crystal & symmetry & system & method & remark & result \\
\hline
slab model of the antipolar orthorhombic Pbca Hf$_{0.5}$Zr$_{0.5}$O$_2$ (211) surface (free-standing, 2 cation layers) & - & indexed on a 10.0 × 5.2 × 5.1 Å cell, Hf and Zr in alternate planes, bare & r2SCAN on r2SCAN+rVV10 geometries & not checked against measurements; it may have no barrier to the lower form; only metastable & γ$_{surf}$ (mean of both faces) 1.30 J/m2; total energy relative to the bulk m-phase (P21/c) 958.4 meV per cation; magnitude of the vacuum-level offset between the two faces 0.03 eV \\
vapor-phase conversion of HfCl$_4$ to Hf(N(CH$_3$)$_2$)Cl$_3$ by ligand exchange with SiH$_3$N(CH$_3$)$_2$ (byproduct SiH$_3$Cl) & - & - & CCSD(T)//ωB97X-D3(BJ) & not checked against measurements; its basis overbinds saddles with such heavy atoms, so the barrier is probably too low & enthalpy of the singlet transition state relative to the separated reactants at 298 K 20.6 kJ mol⁻¹ \\
the aqueous oxidation of the Si-Si bond of Si(OH)3-SiH3 (a cluster model of silicon) by H2O2 with NH3 & - & 3 further explicit waters, etchant at 1 mol/L, its parts already together, multistep oxidation & ωB97M-V/SMD//B3LYP-D4 & this method missed its lab check & activation free energy at 25 °C (largest rise from the reactants or any earlier minimum) 55.9 kJ mol⁻¹; log10(k$_{Eyring}$/s⁻¹) per bond at 25 °C with 1 mol/L pre-associated etchant 3.0 \\
low-density a-InGaZnO$_4$ (ρ = 4.75 g/cm³) & - & O atom (bonded to 1 In and 2 Ga at 1.83 to 2.10 Å) (the lower in coupling of 2 such), defect-free, quenched sample 6 & r2SCAN with semicore states & such values missed their lab check; a learned potential made the glass & ¹⁷O QCC (C_Q) 4.64 MHz \\
clean (111) surface of copper & - & reaction Ru(EtCp)2 → C14H17Ru* + H* (by C-H scission; Ru(EtCp)2 = bis(ethylcyclopentadienyl)ruthenium) at a full inhibitor layer of benzotriazole (bound by benzotriazole → C6H4N3* + ½ H2; 4.7 per nm²), less one molecule per cell,, 1.48 nm² cell & r2SCAN+rVV10 & the inhibitors move aside, over an unknown barrier & d(C–H) of the reacting pair at the TS 1.74 Å; d(H–Cu) of the reacting pair at the TS 1.58 Å; d(C–Cu) of the reacting pair at the TS 2.29 Å \\
a 5-layer stack of MoS2 in AbA BcB AbA CaC AbA stacking & - & sites lettered from the bottom, anions in capitals & HSE06 on r2SCAN+rVV10 geometries & not checked against measurements & vacuum-aligned VBM at Γ (upper-side vacuum) -5.743 eV; share of the VBM partial charge density in layer 1 from the bottom 9 %; share of the VBM partial charge density in layer 2 from the bottom 38 %; share of the VBM partial charge density in layer 3 from the bottom 36 %; share of the VBM partial charge density in layer 4 from the bottom 15 %; share of the VBM partial charge density in layer 5 from the bottom 3 % \\
an adlayer of Cp on Al/Rh-terminated RhAl(110) & - & 1.01 nm² cell & rev-vdW-DF2 & - & Φ(θ = 1.0 nm⁻²) 4.43 eV; adsorbate Bader charge, averaged over the adlayer, at 1.0 adsorbates/nm² -0.42 e; Φ(θ = 2.0 nm⁻²) 3.96 eV; adsorbate Bader charge, averaged over the adlayer, at 2.0 adsorbates/nm² -0.71 e; Φ(θ = 3.0 nm⁻²) 3.87 eV; adsorbate Bader charge, averaged over the adlayer, at 3.0 adsorbates/nm² -0.60 e \\
one Li atom on free-standing pristine monolayer 1H-MoS$_2$, at 4% biaxial tension & - & where it lands & r2SCAN+rVV10 & this method missed its lab check & out-of-plane distance from the center plane of the sheet 2.96 Å \\
SiCl$_2$F on the Ru/Si-terminated CsCl-type RuSi(110) surface & - & - & RPBE//rev-vdW-DF2 & the same calculation in rev-vdW-DF2 missed its lab check & E$_f$ (vs. HF(g), SiH$_4$(g), HCl(g), H$_2$(g)) -3.11 eV \\
bilayer PtSe$_2$ (parallel, AbC BcA stacking) & - & sites lettered from the bottom, anions in capitals & r2SCAN+rVV10 & - & interlayer distance between facing atomic planes 3.146 Å; interlayer C-mode frequency (rigid-layer approximation) 12.4 cm-1; rigid-layer compressional mode frequency 25.8 cm-1 \\
4H-silicon carbide & - & B-N pair (B$_{\mathrm{Si}}$–N$_{\mathrm{C}}$), 4H polytype, charge 0, on the Si site with 4 C at 1.89 to 1.90 Å and the C site with 4 Si at 1.88 to 1.90 Å, atom: Si with 1 N at 1.80 Å and 3 C at 1.88 Å, 1.8 Å from the defect & r2SCAN ΔSCF & such values missed their lab check; the frozen core may make Si's shifts 10 to 20% too large & Si 2p BE shift referenced to the same crystallographic site in the pristine host 0.43 eV; Si 2p binding energy minus its site-averaged value in the defect-free lattice 0.41 eV; Si 2p BE shift due to initial-state effects, relative to the same lattice site in the pristine bulk 0.35 eV; final-state term of the Si 2p CLS (referenced to the equivalent site in the defect-free bulk) 0.08 eV \\
polycrystalline fcc Au interconnect line with no liner & - & trench twice as deep as wide, 295 K, diffuse walls, grains as long as the conductor is wide & r2SCAN + a Boltzmann-Landauer line model & not checked against measurements; some of the line model's inputs missed their lab checks; the functionals differ widely on the bulk resistivity & resistivity from phonon scattering 2.81 μΩ cm; resistivity added by wall scattering (10 nm wide trench) 6.13 μΩ cm; resistivity added by wall scattering (20 nm wide trench) 3.03 μΩ cm \\
Ge(100)-(2×1), with one OH and one H on each dimer, and every OH on the same side of the row & - & gain peak (mostly the N-C stretch of CH3 bonded to N; the higher in wavenumber of 2 such) in the infrared difference spectrum (after less before, reacting groups only, field normal to the surface, 20 cm-1 line width) of the step O-H* + Hf(NEtMe)4 → O-Hf(NEtMe)3* + HNEtMe, 1.3 nm² cell & r2SCAN+rVV10 & the product may have lower forms & harmonic wavenumber 1171 cm-1 \\
gas-phase reaction La(iPr-fmd)3 + NH3 → La(NH2)(iPr-fmd)2 + HiPr-fmd & - & iPr-fmd: N,N'-diisopropylformamidinato & PBE0-D3(BJ) & not checked against measurements & molar enthalpy of reaction, Δ_rH_m, at 298 K 110.2 kJ mol⁻¹; ΔrS(298 K, 1 bar) 74 J/(mol K) \\
ruthenium cluster (n = 6) on a bare MgO(100) substrate & - & lowest form found, unreacted with the surface & r2SCAN+rVV10 & this method missed its lab check & −E$_{form}$ per atom of the adsorbed cluster, relative to isolated adatoms (positive = stable) 2.68 eV; detachment energy of one atom to an isolated adatom 3.97 eV; energy per atom above the bulk-metal reference 2.66 eV; mean adsorption energy per atom relative to free atoms (positive = exothermic) 4.01 eV; fragmentation energy into adsorbed clusters of 4 and 2 atoms 5.14 eV; fragmentation energy into adsorbed clusters of 3 and 3 atoms 5.12 eV \\
aqueous Ge–H oxidation of Ge, modeled by the cluster GeH(GeH$_3$)$_2$-H, with HO$_2$⁻ as the oxidizing agent & - & 1 further explicit water, etchant at 1 mol/L, one-step oxidation & ωB97M-V/SMD//B3LYP-D4 & this method missed its lab check; with so few waters the separated reactants lie too high, so the etchant seems too reactive & ΔG(separated reactants → reactant complex) at 25 °C 29.2 kJ mol⁻¹; ΔG(separated reactants → product complex) at 25 °C -332.3 kJ mol⁻¹ \\
gaseous RuH2(CO)⁻ & - & doublet, anion of: carbonyldihydridoruthenium & ωB97X-D3(BJ) & - & highest Hirshfeld-partitioned spin population at a single H center 0.00; Hirshfeld fragment spin population ρ$_{spin}$ of the carbonyl ligand -0.02 \\
Mo3Al & Pm-3n & interstitial F, most stable site, F next to 1 Al and 3 Mo, F taken from HF with release of H2 & r2SCAN & not checked against measurements & solution energy E$_{sol}$ excluding zero-point energy 3.89 eV; dissolution energy including zero-point vibrational energy 3.86 eV \\
Si(100)-(2×1), with one OH and one H on each dimer, and every OH on the same side of the row & - & band of the rock of CH3 bonded to N (mixed with the rock of CH3 bonded to C; the higher in wavenumber of 2 such; 3 modes per cell) at the reacting site after the step O-H* + Hf(NEtMe)4 → O-Hf(NEtMe)3* + HNEtMe, 1.2 nm² cell & PBEsol & the product may have lower forms & mean harmonic wavenumber weighted by IR intensity 1210 cm-1 \\
clean (110) surface of tungsten & - & full inhibitor layer of pentanenitrile (bound by BuCN → C5H8N* + ½ H2), 1.48 nm² cell, 2.7 molecules per nm² & rev-vdW-DF2//r2SCAN+rVV10 & r2SCAN+rVV10 missed its lab check on layers' densities and losses & mean reaction energy, ΔE$_{rxn}$, per molecule -2.94 eV; reaction energy for returning the most weakly bound molecule to the layer -2.50 eV \\
PH3⁺ + Mo(CO)2 + 2e⁻ fragmentation channel of gas-phase Mo(CO)2(PH3) under electron impact & - & - & r2SCAN-D4//ωB97X-D3(BJ) & not checked against measurements; a ground state's spin is unsure & thermodynamic threshold (T = 0 K) 11.60 eV \\
amorphous Si3N4 with 4.3 NH2 and 4.3 NH per nm² & - & reaction N-H* + MoO2Br2 → N-MoO2Br* + HBr at a full inhibitor layer of acetylacetone (enol) (bound by Hacac + NH2* → C5H7O2* + NH3; 3.4 per nm²), 1.16 nm² cell, gas at 10 Pa & transition-state theory on optB88-vdW//r2SCAN+rVV10 & not checked against measurements; a higher saddle may lie on the way; an unconfirmed saddle; its edge-sharing tetrahedra may be unusually reactive; one patch of a glass that a learned potential made; other bonds change too; the separated products may be too high; the slab has a lower form; with estimated vibrations & log10 of net reaction events per site per second at 250 °C, disregarding competing reactions -13.9; log10 of net reaction events per site per second at 400 °C, disregarding competing reactions -10.9; log10 of net reaction events per site per second at 550 °C, disregarding competing reactions -8.9 \\
amorphous TiO2 with 4.1 OH per nm², carrying the product of O-H* + MoCl5 → O-MoCl4* + HCl & - & H2 adsorbed, 1.46 nm² cell & r2SCAN+rVV10 & one patch of a glass that a learned potential made & closest H···Ti contact, H of the molecule to Ti of the surface 2.66 Å; net Bader charge on the adsorbed molecule 0.01 e \\
Zr$_3$O & P6$_3$22, #182 & r2SCAN structure & PBEsol + Boltzmann transport with a constant mean free path & the same calculation in r2SCAN missed its lab check; a component's sign depends on the scattering that is assumed; so anisotropic that a polycrystal's value can lie far from the mean & ordinary Hall coefficient for B ∥ a and ω$_{cτ}$ ≪ 1 at 295 K (R$_H$ < 0 for electrons) -0.958 ×10⁻¹⁰ m³/C; 295 K low-field ordinary Hall coefficient (B along c, electrons negative, holes positive) 12.0 ×10⁻¹⁰ m³/C; 295 K ordinary Hall coeff. (low field, avg. over directions, − for electrons, + for holes) 3.35 ×10⁻¹⁰ m³/C \\
dissociative (e,2e) reaction of gas-phase CClBr$_2$ leading to neutral CClBr and the Br⁺ ion & - & - & B2GP-PLYP-D3(BJ)//ωB97X-D3(BJ) & not checked against measurements & thermodynamic threshold (T = 0 K) 13.98 eV \\
pristine GaAs (110) facet & - & reacted GaMe3 (split into C2H6Ga (on As) and CH3 (on Ga)), coverage 0.74 per nm² & r2SCAN on r2SCAN+rVV10 geometries & other products may be lower & E$_{vac}$(with adsorbate) − E$_{vac}$(without adsorbate) -0.41 eV \\
Si$_{0.5}$Ge$_{0.5}$(100) with Si–OH and Ge–H on every dimer, alternating sides along the dimer row & - & O atom (in CO2; bonded to C; accepting an H bond from O) of reacted CO2 (inserted into a surface Ge-Si bond), coverage 0.82 per nm² & r2SCAN ΔSCF on r2SCAN+rVV10 geometries & not checked against measurements; one random arrangement of the alloy; other products may be lower & initial-state contribution to the oxygen 1s chemical shift from oxygen bonded to carbon in CO$_2$ vapour -2.00 eV \\
one B atom on free-standing pristine monolayer h-BN & - & at the transition state for passing through & RPBE-D3(0) on r2SCAN+rVV10 geometries & bonds of the sheet break open; changing places with one of the sheet's atoms may be far easier & total spin magnetic moment 1 Bohr magnetons \\
amorphous ternary oxide containing indium and gallium in a mole ratio of 3 to 1 & - & O atom (bonded to 4 In; 2.97 Å from the defect) at an O vacancy (charge 0; the missing O was bonded to 1 In and 2 Ga; nearest metals Ga at 2.0 Å, In at 2.0 Å, Ga at 2.7 Å, Ga at 3.2 Å and In at 3.5 Å) & LAK on r2SCAN geometries & such values missed their lab check; a learned potential made the glass & ¹⁷O QCC (C_Q) 3.06 MHz \\
Ru(0001) under 1.5% of biaxial tension & - & - & r2SCAN+rVV10 & - & E$_{vac}$ − E$_F$ 5.08 eV \\
InGaZnO4 (R3m) with Hf on 25% of the Ga sites (3.1×10²¹ cm⁻³) & - & crystal with Ga and Zn in separate layers, periodic array of neutral dopants, at the undoped r2SCAN lattice, no spin-orbit coupling & r2SCAN & not checked against measurements & VBM shift upon doping, with host-core alignment -0.145 eV; spectral weight retained by the valence band edge 95 %; Hf character of the VBM 0.8 %; conduction-band shift ΔE$_c$ relative to the undoped crystal, aligned at the host cores 0.033 eV; spectral weight retained by the conduction band edge 95 %; percentage contribution of hafnium to the conduction band minimum (CBM) 2.4 % \\
reaction cyclo[CH(Si)CHCHCHCH]* → (Cp)* + Si* on Si-terminated TiSi(210) (axes b < c < a) & - & - & optB88-vdW//rev-vdW-DF2 & the same calculation in rev-vdW-DF2 missed its lab check; the saddle has no imaginary mode on a rigid slab; the saddle is mainly another motion than the bond's breaking & transition-state energy relative to the adsorbed reactant 0.50 eV \\